First-principles data

## Ta(CH3O)4 adsorbed on N-terminated ε-TaN(10-11)
RPBE//rev-vdW-DF2 results
remark: the same calculation in rev-vdW-DF2 missed its lab check
reaction energy to form it from solid tantalum and gaseous CH4, H2O and H2: 0.32 eV

## SiHBr2(ads) on hex. MoSi2(10-11) (Si-term.)
optB88-vdW//rev-vdW-DF2 results
remark: the same calculation in rev-vdW-DF2 missed its lab check; the surface itself rearranges; some starts fell apart, so it may be short-lived
formation energy referenced to gas-phase HBr, SiH4 and H2: -2.44 eV

## extra H atom at an interstitial site near the amorphous HfO2/amorphous In3GaZn2O8 interface, 2.9 Å into a-HfO2 from interface 2, q = +1: 1 O neighbors, q = -1: 2 Hf + 1 Zn neighbors, EF = E_VBM(a-In3GaZn2O8), H2 molecule reference
r²SCAN results
remark: one site in one model; not checked against measurements
formation energy of the defect with charge q = +1: -1.87 eV

## interstitial O in amorphous In2O3, at a site where it rests at charge 0 as a peroxide ion, with O bonded to In at 2.22 Å, In at 2.28 Å, In at 2.34 Å, and O bonded to In at 2.15 Å, In at 2.51 Å, Fermi level at the conduction band minimum, against ½O2
HISS results
remark: a learned potential made the glass; not checked against measurements, and a related check on crystals missed; one site in one model
formation energy at charge 0: 0.38 eV
formation energy at charge -2: -1.51 eV

## O vacancy near the interface of a SiO2 layer on top of Si3N4, 4.1 Å from interface 2 in a-SiO2, coordinated by 2 Si, EF at the a-Si3N4 VBM, chemical potential referenced to O2 molecules
HSE06 results
remark: one site in one model; includes a wider rearrangement of the stack; not converged with the cell's size; not checked against measurements
formation energy of the defect with charge q = -2: 10.56 eV

## substitutional F at the O site in amorphous InGaZnO4, fourfold O site in the pristine host with Zn at 1.91 Å and In at 2.09, 2.18 and 2.27 Å, EF = EC, ½F2 and ½O2 as references
HISS results
remark: a learned potential made the glass; not checked against measurements; one site in one model
formation energy at charge +1: -0.04 eV
formation energy at charge -1: 0.30 eV

## ruthenium aluminide in Pm-3m, cubic, neutral missing Al atom (VAl)
PBEsol on r2SCAN geometries results
remark: not checked against measurements; the vacancy wasn't relaxed in its final electronic state; the vacancy reconstructs
formation energy referenced to bulk Al: 3.79 eV

## CH2C adsorbate on Rh(211)
RPBE//rev-vdW-DF2 results
remark: the same calculation in rev-vdW-DF2 missed its lab check
ΔE_form (ref. CH4(g) and H2(g)): 2.30 eV